Simulation summary

hexagonal LaIrAl in P-62m by vdW-DF-cx -> average DOS within approximately ±0.2 eV of the Fermi level 0.767 states/eV per atom
rhombohedral Rb3LaBr6 in R-3 by PBEsol -> second-order elastic constant C44 4.42 GPa, isotropic Poisson ratio (VRH) 0.347, polycrystalline longitudinal sound velocity 2.215 km/s, transverse sound velocity v_t of the polycrystalline aggregate 1.073 km/s, elastic Debye temperature θ_D 102.6 K